Computed values

* CdS2 (Pbca): HSE06 computed band gap 1.96 eV
* AsCa2MoO12PTh (I4_1md): r²SCAN computed band gap 4.44 eV
* CsF9K2Mg3 (Cmcm): HSE06 computed band gap 8.50 eV
* CaNi2O5 (P-1): r2SCAN+U+rVV10 computed band gap 1.45 eV